Computed values

Formula	Space group	System	Functional	Result
Ti9PdO20	I-4, #82	-	DFT-r2SCAN	G 63 GPa; modulus of elasticity 169 GPa
AlY2N3	C2/c, #15	-	DFT-HSE06	calculated band gap 2.67 eV
SnCr3C6SbTe2	P3m1, #156	-	DFT-r2SCAN	ρ 4.88 g cm⁻³; signed distance to the hull of all other phases (positive above) 87 meV atom⁻¹; energy of cohesion 5.17 eV atom⁻¹; Fermi-level density of states 0.16 per eV per atom
La3Bi5O12	I-43m	ion: O, by: vacancy, directions: 3	a learned potential (on structures that it relaxed and DFT didn't)	O vacancy migration barrier for 3D diffusion (machine-learning potential) 1.30 eV
Nb38TaO40	P1, #1	-	DFT-r2SCAN	G 144 GPa; modulus of elasticity 364 GPa
GePH	R3m, #160	-	HSE06+D3	calculated direct band gap 2.97 eV; calculated SOC-corrected band gap 1.84 eV; ρ 3.33 g cm⁻³; signed distance to the hull of all other phases (positive above) 113 meV atom⁻¹
Pt2EuSi2	I4/mmm, #139	-	DFT-r2SCAN	largest site-resolved magnetic moment 6.72 Bohr magnetons; net magnetization 0.00 T; absolute DOS spin polarization at EF 0.00 %; energy by which FM order is favored over the best competing order -22 meV per magnetic atom
Y3Si	Pnma	-	DFT-r2SCAN	ρ 4.36 g cm⁻³; signed distance to the hull of all other phases (positive above) 24 meV atom⁻¹; energy of cohesion 4.76 eV atom⁻¹; Fermi-level density of states 0.41 per eV per atom
ZnCu4Ni	C2, #5	-	DFT-r2SCAN	ρ 9.09 g cm⁻³; signed distance to the hull of all other phases (positive above) 31 meV atom⁻¹; energy of cohesion 3.67 eV atom⁻¹; Fermi-level density of states 0.34 per eV per atom
CsSiAsTe	P-43m, #215	-	DFT-HSE06	calculated direct band gap 2.44 eV; calculated SOC-corrected band gap 2.19 eV
HfCa2SiO6	P2_1/c, #14	-	DFT-HSE06	calculated band gap 6.65 eV
Cu5Rb2Te5	Cmcm, #63	-	DFT-r2SCAN	ρ 5.71 g cm⁻³; signed distance to the hull of all other phases (positive above) -6 meV atom⁻¹; Fermi-level density of states 0.20 per eV per atom